Simulation summary

* MgO (Fm-3m), N on O's site next to a vacancy of O, charge 0, spin 1/2, about C2v symmetry, nucleus: Mg with 1 N at 2.04 Å and 4 O at 2.04 to 2.13 Å, 3.14 Å from the atom with the most spin, mean of 2 alike: PBEsol on HSE06 geometries (remark: the isotropic part lacks core polarization) ²⁵Mg Fermi contact term a$_{iso}$ -3.31 MHz, ²⁵Mg axial hyperfine parameter b (A∥ = a + 2b) -0.98 MHz